Computed values

Ru(acac)3* -> Ru(acac)2* + acac* on Ru(0001), NH precoverage 5.7 per nm², 1.59 nm² cell, acac: acetylacetonate
functional: harmonic transition-state theory on rev-vdW-DF2
remark: this method missed its lab check on clean surfaces' barriers; the barrier may be far too high, as the path may not begin at the reactant's lowest pose; any barrier to entering the layer is left out; DFT didn't follow the whole path; may be too fast, as any rise to the separated fragments isn't counted
log10 γ (reaction probability per gas-phase collision with the surface, no blocking by the layer, 300 °C): 0.0

MoO2I2(ads) → MoOI2(ads) + O(ads) on Mo(321) at a CO precoverage of 7.2 nm⁻², 1.11 nm² surface supercell
functional: harmonic transition-state theory on r²SCAN+rVV10//rev-vdW-DF2
remark: the same calculation in rev-vdW-DF2 missed its lab check on clean surfaces' barriers; the saddle has no imaginary mode on a rigid slab; the surface itself rearranges; the layer rearranges into a higher form than its reference, and a lower one may exist; may be too fast, as any rise to the separated fragments isn't counted
log10 γ (reaction probability per gas-phase collision with the surface, no blocking by the layer, 300 °C): 0.0